According to HSE06, the Cd2 Mg1 S2 Te1 (11-20) surface (P3m1) (slab thickness = 10.6 Å) has an ionization potential (IP) of 5.78 eV.
At the PBEsol level, the Ba1 Si1 Sr1 (100) surface (Pnma) (slab thickness = 12.6 Å) shows an ionization potential (IP) of 1.79 eV.
According to r2SCAN, the (001) surface of TiMnO4 (P2/c) (4.9 Å film) (remark: not the ground state) has an ionization potential (IP) of 6.98 eV.
At the HSEsol level, the Al2 Ga1 N3 (100) surface (C2/m) (slab thickness = 6.2 Å) shows an ionization potential (IP) of 5.31 eV.
At the PBEsol level, the (010) facet of K2W2O7 (dipotassium ditungstate) (P21/c) (slab thickness = 20.6 Å) shows an ionization potential (IP) of 5.63 eV.
According to r²SCAN+rVV10, the As1 Ca2 Cu2 Sb1 (11-20) surface (P-6m2) (slab thickness = 4.3 Å) has an ionization potential (IP) of 4.09 eV.
At the LDA level, a sheet of orthorhombic SiP2 (Pnma) (3 layers) shows an ionization potential (IP) of 5.81 eV.
According to HSE06, the F2 O3 Sr2 Ti1 (100) surface (P4/nmm) (slab thickness = 9.4 Å) has an ionization potential (IP) of 6.25 eV.
According to SCAN+rVV10, the Au2 I4 Rb1 Tl1 (010) surface (I222) (slab thickness = 4.3 Å) has an ionization potential (IP) of 5.91 eV.
At the r2SCAN level, the monoclinic Sr2ScSbO6 (010) surface (slab thickness = 8.5 Å) shows an ionization potential (IP) of 6.26 eV.
At the r²SCAN+D3(BJ)-ATM level, a 2D sheet of Br1 H1 S1 Zr1 (R3m) (4-layer stack) (remark: doubtful) shows an ionization potential (IP) of 6.99 eV.
At the PBEsol level, the Ba2 Cu1 O6 U1 (100) surface (I4/m) (slab thickness = 5.7 Å) shows an ionization potential (IP) of 4.38 eV.
According to PBEsol, the Hg2 Te3 Zn1 (100) surface (I-4m2) (slab thickness = 6.7 Å) has an ionization potential (IP) of 4.92 eV.
At the rVV10 level, a sheet of SnGeSe2 shows an ionization potential (IP) of 4.31 eV.
At the GAM level, the (010) surface of Cs2Pb2STe2 (C2/m) (5.2 Å film) shows an ionization potential (IP) of 3.33 eV.
At the SOGGA level, the K2 Mg2 O7 Si2 (10-10) surface (P-31m) (slab thickness = 8.8 Å) shows an ionization potential (IP) of 3.92 eV.